Simulation summary

With RPBE, we obtain for the (11-21) surface plane of hexagonal ScFeGe [P-62m] an E_ad of O using RPBE of -2.385 eV.

With r2SCAN+rVV10, we obtain for triclinic Hf2MoO6 [P-1] a mean atomic volume of 11 Å³/atom.

Calculations on monoclinic Sr4LaO(BO3)3 [Cm] with DFT-r2SCAN (remark: without LO-TO splitting) yield a highest-frequency Γ mode without LO–TO splitting of 1317 1/cm.

With DFT-r2SCAN, we obtain for the (-1 1 1) surface plane of triclinic La8CrV7O32 [P1] an E_surf of 0.6 J/m^2.